DFT results

According to DFT-r2SCAN, the (110) face of La2CoGa6 in Fm-3m (2 Ga termination above La2CoGa2) has a half the trace of the surface stress tensor (tensile positive) of 0.4 N/m.
At the DFT-r2SCAN level, the (10-1) face of CsLa(SO4)2 in P2_1/c (Cs (out of CsLaO) termination above O, O, O, S, LaO (out of CsLaO) and 2 O) shows a shift of the outer Cs atoms toward the vacuum, relative to the slab midplane of -0.28 Å.
According to DFT-r2SCAN, the (001) face of K3NS2O6·H2O in P-1 (H termination above KO) has a position of filled surface states above the valence band edge of 0.19 eV and a half the trace of the surface stress tensor (tensile positive) of -0.1 N/m.
According to DFT-r2SCAN, the (311) face of Y2CuO4 in Cmce (a half layer of O termination above 2 O and O) has a half the trace of the surface stress tensor (tensile positive) of 2.2 N/m.
At the r2SCAN+rVV10 level, a random alloy of Se0.938Fe0.062O2 in P42/mbc (remark: The cell didn't keep the structure that is given, since its atoms moved up to 1.2 Å from their sites and it was strained by 5%, so its values are those of a distorted form) shows a mean magnitude of m_s(Fe) inside atomic spheres of 2.99 μB.
According to DFT-HSE06, the (10-10) face of ordered MgSe0.5S0.5 in P3m1 (MgS termination above MgSe, from the bulk band edges) has an ionization potential (IP) of 6.6 eV.
At the DFT-r2SCAN level, the (100) face of MgSc2O4 in Fd-3m (a half layer of Mg termination above Sc2O4) shows an average surface formation energy of 1.28 J m⁻², a position of filled surface states above the valence band edge of 0.45 eV and an azimuthally averaged mean surface stress (tensile > 0) of 1.0 N/m.
At the DFT-r2SCAN level, the (100) face of Y2ZnS4 in Pnma (Y termination above 2 S, from the bulk band edges) shows an ionization potential (IP) of 6.7 eV.